Simulation summary

An O atom (in C5H7O2; bonded to C, and to 2 Hf of the surface) of reacted acetylacetone (enol) (split into C5H7O2 (on Hf) and H (on O)) on bare, unpassivated (001) surface of the monoclinic polymorph of HfO2 (adsorption density 0.95 nm⁻²) was studied in HSE06 ΔSCF on r2SCAN+rVV10 geometries (remark: not checked against measurements; the surface is metastable, as it has a lower form; other products may be lower), where its O 1s binding energy minus that of O bonded to C in gaseous acetylacetone equals 1.05 eV.
B_i migration in CuAl2 (I4/mcm) was studied in DFT-r2SCAN (remark: not checked against measurements), where its [001] migration barrier ΔE_mig without zero-point vibrational energy (ZPVE) equals 0.31 eV and its migration energy Em along [001] including zero-point energy equals 0.28 eV.
A sodium substitutional on indium (Na_In) in ZnInGaO4 (R3m) was studied in r2SCAN with HSE06 band edges + a polaron self-interaction correction (remark: such peaks were too low in GaN), where its PL band maximum ħω_max for radiative capture of a CBM electron in charge state -1 equals 1.14 eV.
the aqueous cleavage of the Si-Si bond of Si(OSiH3)2(SiH3)-SiH3 (a cluster model of silicon under its native oxide) by OH⁻ (3 further explicit waters, etchant at 1 mol/L, associative path) was studied in PBE0-D3(BJ)/SMD//B3LYP-D4 (remark: this method missed its lab check; in ωB97M-V/SMD it lies below a neighboring minimum, so is no barrier from that side), where its Gibbs free energy of the first transition state (Si-O bond formation and H transfer) relative to the separated reactants at 25 °C equals 40.1 kJ mol⁻¹.
the gas-phase dissociation IrF2Cl2 → IrFCl2 + F was studied in PBE0-D3(BJ)//ωB97X-D3(BJ) (remark: not checked against measurements), where its energy required to break the bond at T = 0 K equals 3.37 eV.
The reaction Si-H* + Si2H6 → Si-SiH2(SiH3)* + H2 on Si(110), with one H on each top Si atom (1.25 nm² cell, gas at 10 Pa) was studied in transition-state theory on rev-vdW-DF2//r2SCAN+rVV10 (remark: this method missed its lab check on sticking probabilities; with estimated vibrations), where its base-10 logarithm of the unimolecular rate constant from the adsorbed state in s⁻¹ at 250 °C equals -11.2.
the aqueous conversion of [Hf(HPO4)(H2O)6]²⁺ (dodecahedral, singlet, ligand bound by 2 phosphoryl O, protonated at phosphoryl O) to [Hf(H2PO4)(OH)(H2O)4]²⁺ (pentagonal bipyramidal, singlet, ligand bound by 2 phosphoryl O, protonated at phosphoryl O ×2) (balanced by liquid water; ligand, in any protonation state: phosphate) was studied in ωB97M-V/SMD//B3LYP-D4 with no outer waters (remark: not checked against measurements), where its change in standard Gibbs free energy at 25 °C equals 0.4 kJ mol⁻¹.
Within HSE06-D3(BJ)//r2SCAN+rVV10, the reaction O-H* + HfCp(NMe2)3 → O-Hf(C5H5)(NMe2)2* + HNMe2 (HfCp(NMe2)3 = (cyclopentadienyl)tris(dimethylamido)hafnium) at a full inhibitor layer of benzotriazole (bound by benzotriazole + OH* → C6H4N3* + H2O; 2.1 per nm²) on a-SiO2 with a surface OH coverage of 4.1 per nm² (1.45 nm² supercell) (remark: not checked against measurements; one patch of a glass that a learned potential made; the slab has a lower form) is found to have a ΔEr for forming the adsorbed products from the non-interacting reactants of -1.74 eV and an energy of the separated products relative to the separated reactants of -1.47 eV.
An O atom (bonded to 4 In; 3.77 Å from the defect) at interstitial H (charge -1; as H on metal; nearest metals Zn at 1.7 Å, Zn at 1.8 Å, In at 2.8 Å, Zn at 2.9 Å and Zn at 3.1 Å) in indium zinc oxide (amorphous, 1 In per 1 Zn) was studied in DFT-r2SCAN (remark: such values missed their lab check; a learned potential made the glass; usually not the lowest form at this charge), where its C_Q(¹⁷O) equals 1.37 MHz and its electric field gradient asymmetry parameter equals 0.45.
the reaction Al(CH3CH(CH3)O)Cl* → AlCl* + CH3CH(CH3)O* on Al-terminated Al3Ti(110) was studied in RPBE//rev-vdW-DF2 (remark: this method puts whole depositions too far uphill), where its reaction energy for separately adsorbed reactants and products equals 0.49 eV.
Within harmonic transition-state theory on optB88-vdW//rev-vdW-DF2, SiF3CH3(ads) → CH3(ads) + SiF3(ads) on NbSi2(10-12) with Si termination (remark: the same calculation in rev-vdW-DF2 missed its lab check on barriers; the surface itself rearranges; a much lower path may exist; DFT didn't follow the whole path) is found to have a log10(k1/s⁻¹), forward step, T = 200 °C of -1.8, a log10(k1/s⁻¹), forward step, T = 300 °C of 0.4, a log10(k1/s⁻¹), forward step, T = 400 °C of 2.0, a log10 kb (s⁻¹ per site, unit coverages) at 300 °C of -0.8 and a reactive sticking coefficient at 300 °C (log10) of -11.8.
extra H atom at an interstitial site near the amorphous HfO2/amorphous Al2O3 interface (1.9 Å from interface 2 in a-Al2O3, bonded to 1 O for q = +1 and to 2 Hf for q = -1) was studied in DFT-r2SCAN (remark: one site in one model; a metastable level in HSE06; the H stays a proton, with its electrons on the stack's own atoms; its depth differs with its charge; the same calculation in HSE06 missed its lab check), where its (0/-1) charge transition level above the VBM of amorphous HfO2 equals 1.62 eV.
An O atom (bonded to 2 In and 2 Zn at 2.05 to 2.15 Å) in a-InGaZnO (In:Ga:Zn = 4:1:1) (pristine, quenched model 2) was studied in DFT-r2SCAN (remark: such values missed their lab check; a learned potential made the glass), where its C_Q(¹⁷O) equals -1.28 MHz and its electric field gradient asymmetry parameter equals 0.59.
Within a collision-limit estimate on ωB97M-V//PBE0-D3(BJ) with Lindemann falloff, the gas-phase reaction CH3NHCH2CH2N(CH3)CH3 → CH3NHCH2CH2NCH3 + CH3 (remark: not checked against measurements) is found to have an upper-limit log10 k (k in s⁻¹) at 300 °C with 100 Pa of N2 as bath gas of -9.2.
Within CCSD(T)//ωB97X-D3(BJ), dissociative electron ionisation of an isolated SiBr2I molecule giving neutral SiBr2, I⁺ and 2 outgoing electrons (remark: not checked against measurements) is found to have a thermochemical reaction threshold ΔE(0 K) of 11.60 eV.
Within r2SCAN+rVV10, wurtzite Al0.67Sc0.33N doped with 8.33% Ga on the cation sites (single-domain (0001) epitaxial film, 0% biaxial strain, alloy modeled by one Al28Sc16Ga4N48 SQS) (remark: not checked against measurements) is found to have a piezoelectric stress coefficient e33 of 2.46 C/m2, a piezoelectric stress coefficient e31 of -0.73 C/m2, a piezoelectric stress coefficient e15 of -0.25 C/m2 and a piezoelectric modulus e31,f of a laterally clamped film of -2.28 C/m2.